Calculated properties

Q: What does r2SCAN+rVV10 give for the band of the Hf-O stretch of O bonded to Hf and Mg (one mode per cell) at the reacting site after the step Mg-O-H* + Hf(NMe2)4 → Mg-O-Hf(NMe2)3* + HNMe2 (earlier: MgCp2 binds at O-H and loses Cp as CpH, then H2O replaces the grafted group's Cp with OH, releasing CpH) on α-cristobalite SiO₂(101) surface with 4.9 single silanol groups per nm² (1.6 nm² supercell) (remark: the product may have lower forms)?
A: The average length of the bonds undergoing the stretching vibration is 1.893 angstrom and the interatomic force constant along the bond axis, from the Cartesian Hessian is 27.2 eV/Å².

Q: What does GGA-PBEsol give for orthorhombic Pca2_1 Hf₀.₅Zr₀.₅O₂:Sr (3.12% of cation sites) with compensating vacancies on 1.56% and additional uncompensated vacancies on 1.56% of the O sites (zero stress, single Zr₁₆Hf₁₅SrO₆₂ SQS, single domain, axis 1 ∥ long axis, axis 3 ∥ P (fluorite reference)) (remark: not checked against measurements)?
A: The d33 piezoelectric coefficient is -1.7 pm/V, the d31 piezoelectric coefficient is -1.1 pm/V, the d32 piezoelectric coefficient is -2.1 pm/V, the d15 piezoelectric coefficient is 0.8 pm/V, the d24 piezoelectric coefficient is 10.3 pm/V and the d33,f piezo coefficient of a clamped thin film (c-axis direction) is -2.78 pm/V.

Task: estimate the GGA-PBEsol result for an NbOI2-type monolayer of NbOI2 (at +4% strain along the metal-oxygen chain axis with the other axis held, relaxed from a polar start) (remark: not checked against measurements).
Answer: VBM relative to the vacuum level above -5.250 eV and conduction-band minimum (CBM) measured from the upper-surface vacuum level -4.173 eV

Q: What does r2SCAN+rVV10 give for the band of the antisymmetric Mo-F stretch of F bonded to Mo (one mode per cell) at the reacting site after the step O-H* + MoF6 → O-MoF5* + HF on hydroxylated m-HfO₂(-111) (2.3 terminal OH and 2.3 μ-OH per nm²) (1.3 nm² supercell) (remark: other bonds also changed, which the equation doesn't show; the product may have lower forms)?
A: The average length of the bonds undergoing the stretching vibration is 1.843 angstrom and the interatomic force constant along the bond axis, from the Cartesian Hessian is 23.5 eV/Å².

Task: estimate the r2SCAN ΔSCF on r2SCAN+rVV10 geometries result for a surface Al atom (bonded to 4 O, and to N of the adsorbate; 1.6 Å below the adsorbate-free surface's top heavy atom) beside intact adsorbed pyridine on hydroxylated α-Al₂O₃(0001) surface with 5.1 terminal and 5.1 bridging OH groups per nm² (θ = 0.73 nm⁻²) (remark: a bond of the surface opens).
Answer: ΔBE(Al 2p3/2) vs. the substrate peak 0.36 eV, Al 2p3/2 BE shift from the substrate line (initial-state part only) 0.15 eV and screening component of the substrate-referenced aluminum 2p3/2 binding-energy shift 0.21 eV

Task: estimate the r2SCAN meta-GGA result for Se_N at an (a+c)-type threading mixed dislocation in hexagonal aluminium nitride [P6₃mc, hexagonal] (1/3⟨11-23⟩(1-100) slip system, dislocation line along [0001], lowest-energy core configuration found, 1 defect per 10.0 Å of dislocation length) (remark: this method missed its lab check in Si; the core shifts or is rebuilt, so it depends on the defects' spacing; may not be converged with the cell's size).
Answer: defect–dislocation interaction energy, attraction counted as positive, Fermi energy 0.9 eV above the valence band edge 3.16 eV and defect–dislocation interaction energy, attraction counted as positive, Fermi energy 3.58 eV above the valence band edge 5.55 eV

Q: What does r2SCAN meta-GGA give for an O atom (bonded to 3 Ga; 3.15 Å from the defect) at interstitial H (charge -1; as a hydroxyl; nearest metals Ga at 2.4 Å, Ga at 2.4 Å, Ga at 2.5 Å, Ga at 3.0 Å and Ga at 3.2 Å) in amorphous Ga₂O₃ (remark: not checked against measurements; a learned potential made the glass; metals trap two of the electrons; without the cell's charged background, about 0.2 eV higher per unit of positive charge; with the core hole its sign may differ)?
A: The initial-state chemical shift of the O 1s binding energy from its mean in the defect-free film is -0.36 eV and the initial-state contribution to the O 1s binding energy shift, referenced to the same atom with no defect present is -0.05 eV.

Q: What does HSE06 hybrid DFT give for the In-Cd pair (In_Ga–Cd_Ga) in α-gallium mononitride (charge 0, spin 1/2, about Cs symmetry, nucleus: N with 2 Ga at 1.89 Å, 1 In at 2.11 Å and 1 Cd at 2.14 Å, 3.39 Å from the atom with the most spin)?
A: The p contribution to the site's PAW-sphere spin magnetisation is 0.103 electrons.

Task: estimate the rev-vdW-DF2 result for NH2NH adsorbed on Ru(10-15) precovered with 8.9 O per nm² (1.35 nm² cell) (remark: the layer rearranges into a higher form than its reference, and a lower one may exist; the search may have missed a lower arrangement of the layer).
Answer: Bader charge on the adsorbate (net) -0.10 e, adsorption-induced work function change -0.45 eV and highest adsorbate normal-mode frequency (harmonic approximation) 3306 1/cm

Task: estimate the rev-vdW-DF2 result for the band of the Si-H stretch of SiH bonded to three Si (2 modes per cell) beside the reacting site before the step Si2H6(g) → SiH3* + SiH3* (at two bonded surface atoms (bare Ge and bare Ge)) on Si(110) surface with all other sites capped by H (1.3 nm² supercell).
Answer: intensity-weighted band centre (harmonic) 2063 1/cm

Task: estimate the ωB97M-V//ωB97X-D3(BJ) result for the gas-phase protolysis SiCl(CH3)2(OCH3) + CH3OH → SiCl(CH3)(OCH3)2 + CH4 (remark: this method missed its lab check on activation energies).
Answer: enthalpy barrier at 298 K with respect to the free reactants on the singlet potential energy surface 152.0 kJ mol⁻¹